Calculated properties

MgScGa [P31m, No. 157], V_Sc⁰, 27-atom host supercell, chemical potentials taken from the elemental phases | MACE-MPA-0 (machine-learned potential) | formation energy: 2.37 eV
HfNb2N3 [P-6m2, No. 187] | r2SCAN+D3(BJ)-ATM | density of states within about 0.4 eV of the Fermi level: 0.276 states/eV per atom
BaSrPBr [R3m, No. 160], V_Sr⁰, 28-atom host supercell, chemical potentials taken from the elemental phases | AM05 (remark: doubtful: it includes the strain energy of another functional's geometry) | formation energy: 4.53 eV
Ta2NbIr [P42/mmc, No. 131], Nb_Ir⁰, 32-atom simulation cell | rev-vdW-DF2 | density of states within about 0.4 eV of the Fermi level: 0.677 states/eV per atom